Simulation summary

CClF3 (space group Cmc21), at 2 GPa by DD-r2SCANH -> calculated energy gap 12.0 eV
Mg8Cu2AlZn (space group P422), +1% uniaxial strain along [001], other dimensions held by HSE06 -> calculated energy gap 0.0 eV
4H-SiC, +2.4% strain along the [11-20] axis, no transverse cell relaxation by HSE06 -> calculated energy gap 3.0 eV; vs experiment: unstrained SiC (4H, P63mc): band gap 3.28 eV (300 K)
K3Nb2BiO9 (space group P-3m1, No. 164) by B3PW91 -> calculated energy gap 3.1 eV
Cs3SeO4F (space group P-43m, No. 215), using the Cs3TeO4F cell parameters by HSE06 -> calculated energy gap 5.7 eV
Mg2SnGeSe6 (space group R3) by HSE12s -> calculated energy gap 0.8 eV
LaYO4 (space group P1, No. 1), (010)-plane biaxial strain: +1.5% by PBEsol0 -> calculated energy gap 5.1 eV
ZrGeO4 (space group I41/amd) by HLE17 -> calculated energy gap 4.9 eV
TiSn (space group P63/mmc) by PBEsol+DMFT -> calculated energy gap 0.0 eV
RbGaSbH (space group P3m1, No. 156) by WC -> calculated energy gap 0.7 eV
Co3Al2Ge2 (space group Immm, No. 71), (100)-plane biaxial strain: -1% by HSE06 -> calculated energy gap 0.0 eV
SrCuSi (space group P4/nmm), on the lattice of SrIrSi by HSE06 -> calculated energy gap 0.0 eV
TiCo3Al2 (space group P4/mmm) by MS1 -> calculated energy gap 0.0 eV
Ga2NAs (space group P-4m2, No. 115) by HSE06 -> calculated energy gap 0.6 eV
TiPtAl (space group P6_3/mmc, No. 194) by AM05 -> calculated energy gap 0.0 eV
BaSrPtO3 (space group C2/m, No. 12) by PBEsol -> calculated energy gap 0.5 eV
SrMgAgSn2 (space group I-4m2), -3% uniaxial strain along [001] by HSE06 -> calculated energy gap 0.0 eV
SnGe4Pb (space group P3m1, No. 156) by r2SCAN -> calculated energy gap 0.0 eV
MgAl2Te4 (space group I422, No. 97) by TASK -> calculated energy gap 1.5 eV
Mg3Al3Sb3SO2 (space group Cm), on the lattice of Cd3Al3Sb3SO2 by AM05 -> calculated energy gap 0.0 eV
Ca2Co4B4ON (space group Cmmm), +2.4% uniaxial strain along [100] by r2SCAN+rVV10 -> calculated energy gap 0.0 eV
InAl2As3 (space group Imm2), at 4 GPa by PBEsol0 -> calculated energy gap 2.5 eV
WMo2STe3Se2 (space group Cm, No. 8) by r2SCAN+SOC -> calculated energy gap 1.0 eV
GaAl6As5P2 (space group R3m, No. 160) by HSE06 -> calculated energy gap 2.0 eV
t-ZrO2 by HLE17 -> calculated energy gap 4.3 eV; vs experiment: band gap 5.8 eV (tetragonal)
ThCr2Si2-type ScCo2Si2 by HISS -> calculated energy gap 0.0 eV
AlGaSe5 (space group I-4, No. 82) by HSE06 -> calculated energy gap 2.5 eV
InGaSTe (space group Pm), -2% biaxial strain in the (001) plane by HSE06 -> calculated energy gap 1.1 eV
CsRb2InBr3Cl (space group Pm, No. 6), (001)-plane biaxial strain: +0.8% by sX-LDA -> calculated energy gap 3.6 eV
BaCuInSn2 (space group Imm2), on the lattice of BaPtInSn2 by GAM -> calculated energy gap 0.0 eV
ordered Sn0.5Ge2.5C (space group Cmm2, No. 35), 8 GPa by OFR2 -> calculated energy gap 0.0 eV
Rb2SrMgSb2 (space group P-4m2, No. 115) by revTPSS -> calculated energy gap 1.2 eV